Simulation summary

V2Pt3Se5Te5 [Cm]
functional: HSE06+D3(BJ)
computed energy gap: 0.00 eV

ZrTiSe6 [P-1]
functional: rev-vdW-DF2
computed energy gap: 0.00 eV

HfZr2TiN4 [P-6m2], (11-20) face, 7.7 Å film
functional: EV93
computed energy gap: 0.00 eV

Cr2Se2ClI [Pmm2], sheet, 1 layer
functional: GW (G0W0 from r2SCAN)
computed energy gap: 1.86 eV